formula & symmetry & experiment & functional & result \\
\hline
HgNiPaSe$_3$ & P$\bar{1}$ & - & r²SCAN+rVV10 & mean atoms-in-molecules (AIM) charge on Hg 0.04 e; mean atoms-in-molecules (AIM) charge on Ni 0.29 e; mean atoms-in-molecules (AIM) charge on Pa 2.07 e; mean atoms-in-molecules (AIM) charge on Se -0.80 e \\
EuFeTeO$_6$ & P$\bar{3}$1c & - & r²SCAN+U & m$_e$* in the ab plane 14 m₀; c-axis electron effective mass 9.7 m₀ \\
Zn$_2$V$_3$O$_8$ & R$\bar{3}$m & - & HSE06 & magnitude of the largest V magnetic moment within atomic spheres 0.82 Bohr magnetons \\
CsNpSe$_2$F & P2$_1$/m & - & r²SCAN+rVV10 & EFG V$_{zz}$ (Cs) -3.27 ×10²¹ V/m²; asymmetry parameter of the electric field gradient at Cs 0.13; Cs quadrupolar coupling magnitude 0.271 MHz; highest NQR transition frequency for Cs 0.058 MHz; EFG V$_{zz}$ (F) 2.92 ×10²¹ V/m²; asymmetry parameter of the electric field gradient at F 0.09 \\
Sr$_4$SbAsO & I4mm & - & r²SCAN+rVV10 & mean atoms-in-molecules (AIM) charge on Sr 1.42 e; mean atoms-in-molecules (AIM) charge on Sb -2.08 e; mean atoms-in-molecules (AIM) charge on As -2.07 e; mean atoms-in-molecules (AIM) charge on O -1.53 e \\
Ag$_3$TcBr$_7$ & Cm & - & r²SCAN+rVV10 & hole effective mass along b 1.0 m₀; effective mass of holes in a direction inclined at 22° to [101] 3.2 m₀; effective mass of holes in a direction inclined at 5° to [10$\bar{1}$] 5.7 m₀ \\
wurtzite ZnSe & - & band gap 2.8 eV (wurtzite, 0 K, direct), band gap 2.8 eV (wurtzite, 300 K, direct) & GW (G0W0 from r²SCAN) & calculated lowest direct bandgap 2.78 eV; Z(VBM) 0.79; quasi-particle pole strength at the conduction band bottom 0.81; calculated band-gap energy (incl. SOC) 2.66 eV; calculated lowest direct energy gap with spin–orbit effects 2.66 eV \\
cubic SiP$_2$O$_7$ & Pa$\bar{3}$ & - & r2SCAN & first-neighbor distance r(P–O) 1.50 Å; first-neighbor distance r(Si–O) 1.75 Å \\